DFT results

Formula	Case	Theory	Remark	Result
a-InGaZnO4 obtained at a quenching rate of 270 K ps⁻¹	Ga atom (bonded to 4 O; 3.05 Å from the defect) at an O vacancy (charge +2; the missing O was bonded to 2 In and 2 Zn; nearest metals Zn at 1.6 Å, Zn at 1.9 Å, In at 2.5 Å, In at 2.6 Å and Ga at 3.0 Å)	HSE06 on r2SCAN geometries	such values missed their lab check; a learned potential made the glass; includes a lasting rearrangement of the glass	⁷¹Ga C_Q 13.2 MHz
α-cristobalite SiO2(101) with 4.9 F per nm²	etch step (*O)3SiF + CF3(g) → (*O)2SiF• + *OCF3 (CF3• breaking the Si-O back bond, from the O side), 1.63 nm² cell	HSE06-D3(BJ)//r2SCAN+rVV10	this method missed its lab check on barriers; semilocal DFT tends to lower or remove radicals' barriers	barrier height measured from the adsorbed state 3.53 eV; transition state energy with respect to the separated reactants 3.38 eV; Ea,overall (largest rise from any state to a later one) 3.53 eV
SiMe3(NMe2) adsorbed on aminated monoclinic HfO2(001), with 3.8 bridging NH2 and 3.8 bridging OH per nm²	coverage 0.95 per nm², intact	r2SCAN+rVV10	the surface is metastable, as it has a lower form	substrate deformation energy E_def,sub 0.01 eV; molecular deformation energy on adsorption 0.02 eV; adsorbate-slab interaction energy, excluding deformation energies -0.74 eV; nonlocal dispersion component of E_ads -0.45 eV
clean Ru(0001)	Cl atom (bonded to 3 Ru of the surface) of the adsorbed product of the step TaCl5 → TaCl4* + Cl*, coverage 0.99 per nm²	r2SCAN on r2SCAN+rVV10 geometries	the product may have lower forms	Cl Bader charge (ground state) -0.46 e; Q_Bader of Cl (final state, incl. core-hole charge) -0.02 e; change in adsorbate Bader electron population from the ground state to the core-hole state (overestimates electron transfer) 0.64
2×1-reconstructed Si(001), otherwise H-terminated	reaction SiH2Cl2(g) → SiH2Cl* + Cl* (dissociative adsorption) at the two atoms of one dimer (bare Si and bare Si), 2.36 nm² cell	transition-state theory on RPBE//r2SCAN+rVV10	r2SCAN+rVV10 missed its lab check on barriers	log10 of the reaction rate per free site in s⁻¹ from the gas at 1 Torr and 400 °C -0.8; log10 of the reaction rate per free site in s⁻¹ from the gas at 1 Torr and 600 °C -0.3; log10 of the reaction rate per free site in s⁻¹ from the gas at 1 Torr and 800 °C 0.1; log10 of the reaction rate per free site in s⁻¹ from the gas at 1 Torr and 1000 °C 0.4
clean Mo(110)	surface Mo atom (bonded to 10 Mo, and to N and Sn of the adsorbate; 0.2 Å above the adsorbate-free surface's top heavy atom; one of 3 alike) beside reacted Sn(NMe2)4 (split into C4H12N2Sn (on Mo) and 2 × C2H6N (on Mo)), coverage 0.89 per nm²	PBEsol ΔSCF on r2SCAN+rVV10 geometries	its lab check passed, but had no case like this; other products may be lower	binding energy Eb of the molybdenum 3d5/2 level with respect to the Fermi energy after calibration to one experimental line 227.77 eV; binding energy offset of the molybdenum 3d5/2 photoemission peak from the substrate's own peak -0.12 eV